Calculated properties

ωB97X-D3(BJ) predicts that the gas-phase protolysis Pt(CH3)(OH)(CO)2 + H2O → Pt(OH)2(CO)2 + CH4 has a ΔS of reaction at 1 bar and 298 K of -12.1 J/(mol K) and a ΔZPVE from reactants to products of 2.9 kJ/mol.
r²SCAN on HSE06 geometries gives C on N's site next to Ca on Al's site in wurtzite AlN (P63mc) (charge +1, spin 1/2, about Cs symmetry, nucleus: Ca with 3 N at 2.17 to 2.23 Å and 1 C at 2.31 Å, part of the defect, 2.23 Å from the atom with the most spin) (remark: this charge is never the stable one; the sign means little, as η is near 1) a ⁴³Ca quadrupolar coupling constant C_Q of 4.83 MHz.
r²SCAN ΔSCF on r²SCAN+rVV10 geometries predicts that a surface Zr atom (bonded to 6 O, and to N of the adsorbate; 1.4 Å below the adsorbate-free surface's top heavy atom; one of 2 alike) beside intact adsorbed benzotriazole on clean monoclinic ZrO2(-111) surface (surface coverage 0.75 nm⁻²) (remark: its lab check passed, but had no case like this; less sure for a transition metal in a compound) has a XPS chemical shift of Zr 3d5/2 from the substrate component of 0.07 eV, an initial-state component of the Zr 3d5/2 binding energy shift with respect to the substrate line of 0.04 eV and a final-state (screening) contribution to the Zr 3d5/2 binding energy shift from the substrate line of 0.03 eV.
PBEsol (partly with r²SCAN force constants) + T-matrix and Boltzmann transport predicts that As in an interstitial position (As_i) in zinc-blende gallium(III) phosphide (-1 charge state, excluding phonon scattering by free carriers) (remark: the same calculation in r2SCAN missed its lab check on dopants that give free carriers; the defect's scattering is probably a little low; from a small supercell, whose images affect the defect strongly) has a k_L (300 K, defect conc. 1e17 cm⁻³) of 94.9 W/m-K, a k_L (300 K, defect conc. 1e18 cm⁻³) of 81.9 W/m-K, a phonon thermal conductivity at room temperature and a defect density of 1 × 10¹⁹ cm⁻³ of 48.7 W/m-K and a lattice thermal conductivity κ_L (300 K, 1e20 defects/cm³) of 20.9 W/m-K.